Calculated properties

orthorhombic LaCo5P3 (Cmcm), (113) facet; r2SCAN meta-GGA; r2SCAN-calculated hydrogen adsorption energy ΔE_H: -0.70 eV; r²SCAN adsorption energy of CH3: -0.19 eV; ΔE(H*) − ΔE(CH3*) computed with r2SCAN: -0.51 eV
hexagonal NbMn2 (P63/mmc), (10-10) facet; r2SCAN meta-GGA; r2SCAN-calculated hydrogen adsorption energy ΔE_H: -0.97 eV; r²SCAN adsorption energy of OH: -1.84 eV; ΔE(H*) − ΔE(OH*) computed with r2SCAN: 0.87 eV
orthorhombic Hf4PdCu (Cmmm), (131) facet, slab: large; r2SCAN meta-GGA; r2SCAN-calculated hydrogen adsorption energy ΔE_H: -1.22 eV; r2SCAN-calculated nitrogen adsorption energy ΔE_N: -3.57 eV; E_ads(H) − E_ads(N) (r2SCAN): 2.346 eV
Y2Hf2N3 (C2/m), (31-1) surface; r2SCAN meta-GGA; r2SCAN-calculated hydrogen adsorption energy ΔE_H: -1.11 eV; r2SCAN-calculated nitrogen adsorption energy ΔE_N: -3.16 eV; E_ads(H) − E_ads(N) (r2SCAN): 2.041 eV
tetragonal MnNi2 (I41/amd), (116) facet; r2SCAN meta-GGA; r2SCAN-calculated hydrogen adsorption energy ΔE_H: -0.68 eV; r2SCAN-calculated chlorine adsorption energy ΔE_Cl: -1.80 eV; E_ads(H) − E_ads(Cl) (r2SCAN): 1.12 eV
orthorhombic CeHf2N4 (Cmcm), (130) facet; r2SCAN meta-GGA; r2SCAN-calculated hydrogen adsorption energy ΔE_H: -1.20 eV
rhombohedral UHfZr2C4 (R3m), (01-18) facet; r2SCAN meta-GGA; r2SCAN-calculated hydrogen adsorption energy ΔE_H: -0.68 eV
orthorhombic Ti3InO (Cmcm), (130) facet; r2SCAN meta-GGA; r2SCAN-calculated hydrogen adsorption energy ΔE_H: -1.054 eV
rock-salt yttrium monoxide, (100) facet; r2SCAN meta-GGA; r2SCAN-calculated hydrogen adsorption energy ΔE_H: -0.82 eV; r2SCAN-calculated sulfur adsorption energy ΔE_S: -3.23 eV; E_ads(H) − E_ads(S) (r2SCAN): 2.40 eV
cubic Zr2CuAl (Fm-3m), (110) facet, slab: large; r2SCAN meta-GGA; r2SCAN-calculated hydrogen adsorption energy ΔE_H: -1.025 eV
trigonal CaMn2Bi2 (P-3m1), (10-11) facet; r2SCAN meta-GGA; r2SCAN-calculated hydrogen adsorption energy ΔE_H: 0.58 eV; r²SCAN adsorption energy of CH3: 1.00 eV; ΔE(H*) − ΔE(CH3*) computed with r2SCAN: -0.42 eV
monoclinic Zr2NbC2 (C2/m), (131) facet; r2SCAN meta-GGA; r2SCAN-calculated hydrogen adsorption energy ΔE_H: -0.99 eV; r²SCAN adsorption energy of OH: -2.413 eV; ΔE(H*) − ΔE(OH*) computed with r2SCAN: 1.42 eV
ZrVW (Imma), (121) surface; r2SCAN meta-GGA; r2SCAN-calculated hydrogen adsorption energy ΔE_H: -1.14 eV
BaMn3O6 (C2/m), (010) surface; r2SCAN meta-GGA; r2SCAN-calculated hydrogen adsorption energy ΔE_H: -1.485 eV
A15 Mo3Si (Pm-3n); r2SCAN meta-GGA; r2SCAN-calculated hydrogen adsorption energy ΔE_H: -0.92 eV
2H-barium nickelate, (10-10) facet, slab: large; r2SCAN meta-GGA; r2SCAN-calculated hydrogen adsorption energy ΔE_H: -0.89 eV
tetragonal LuCu2Si2 (I4/mmm), (103) facet; r2SCAN meta-GGA; r2SCAN-calculated hydrogen adsorption energy ΔE_H: -0.298 eV; r²SCAN adsorption energy of CO: -0.92 eV; ΔE(H*) − ΔE(CO*) computed with r2SCAN: 0.63 eV
tetragonal TaSiAs (P4/nmm), (001) facet; r2SCAN meta-GGA; r2SCAN-calculated hydrogen adsorption energy ΔE_H: -0.09 eV; r²SCAN adsorption energy of OH: 0.334 eV; ΔE(H*) − ΔE(OH*) computed with r2SCAN: -0.43 eV
Hf6CoGa2 (P-62m), (11-20) surface; r2SCAN meta-GGA; r2SCAN-calculated hydrogen adsorption energy ΔE_H: -1.33 eV
tetragonal CaMn2Ge2 (I4/mmm), (001) facet; r2SCAN meta-GGA; r2SCAN-calculated hydrogen adsorption energy ΔE_H: -0.257 eV; r²SCAN adsorption energy of CO: -0.58 eV; ΔE(H*) − ΔE(CO*) computed with r2SCAN: 0.32 eV
NdCuIn (P-62m), (11-21) surface; r2SCAN meta-GGA; r2SCAN-calculated hydrogen adsorption energy ΔE_H: -0.92 eV; r²SCAN adsorption energy of CH3: 0.02 eV; ΔE(H*) − ΔE(CH3*) computed with r2SCAN: -0.94 eV
tetragonal Cr4Al (I4/mmm), (001) facet, slab: large; r2SCAN meta-GGA; r2SCAN-calculated hydrogen adsorption energy ΔE_H: -0.60 eV; r²SCAN adsorption energy of OH: -1.347 eV; ΔE(H*) − ΔE(OH*) computed with r2SCAN: 0.75 eV
Pd5SnSe2 (I4/mmm), (001) surface; r2SCAN meta-GGA; r2SCAN-calculated hydrogen adsorption energy ΔE_H: 0.68 eV; r²SCAN adsorption energy of OOH: 4.878 eV; ΔE(H*) − ΔE(OOH*) computed with r2SCAN: -4.20 eV
hexagonal ScFeGe (P-62m), (11-21) facet; r2SCAN meta-GGA; r2SCAN-calculated hydrogen adsorption energy ΔE_H: -1.118 eV; r²SCAN adsorption energy of CO: -2.68 eV; ΔE(H*) − ΔE(CO*) computed with r2SCAN: 1.56 eV
monoclinic Sn3Mo15Se19 (P21/m), (10-1) facet; r2SCAN meta-GGA; r2SCAN-calculated hydrogen adsorption energy ΔE_H: 0.18 eV
tetragonal LaPr3Co8Sb8 (P4/mmm), (001) facet; r2SCAN meta-GGA; r2SCAN-calculated hydrogen adsorption energy ΔE_H: -0.16 eV; r2SCAN-calculated sulfur adsorption energy ΔE_S: -1.61 eV; E_ads(H) − E_ads(S) (r2SCAN): 1.45 eV
orthorhombic ZrCuSi (Pnma), (101) facet; r2SCAN meta-GGA; r2SCAN-calculated hydrogen adsorption energy ΔE_H: -0.87 eV; r²SCAN adsorption energy of CH3: -0.15 eV; ΔE(H*) − ΔE(CH3*) computed with r2SCAN: -0.72 eV
CrAu4 (I4/m), (121) surface; r2SCAN meta-GGA; r2SCAN-calculated hydrogen adsorption energy ΔE_H: -0.098 eV
hexagonal ScZr3 (P63/mmc); r2SCAN meta-GGA; r2SCAN-calculated hydrogen adsorption energy ΔE_H: -1.22 eV
tetragonal GdNiIn5 (P4/mmm), (112) facet; r2SCAN meta-GGA; r2SCAN-calculated hydrogen adsorption energy ΔE_H: -0.26 eV; r2SCAN-calculated oxygen adsorption energy ΔE_O: -0.89 eV; E_ads(H) − E_ads(O) (r2SCAN): 0.63 eV
tetragonal Hf2AlSi2 (P4/mbm), (001) facet, slab: large; r2SCAN meta-GGA; r2SCAN-calculated hydrogen adsorption energy ΔE_H: -0.98 eV
Ba3Ti3O8 (Cmcm), (001) surface, slab: large; r2SCAN meta-GGA; r2SCAN-calculated hydrogen adsorption energy ΔE_H: -0.64 eV; r2SCAN-calculated nitrogen adsorption energy ΔE_N: -0.85 eV; E_ads(H) − E_ads(N) (r2SCAN): 0.21 eV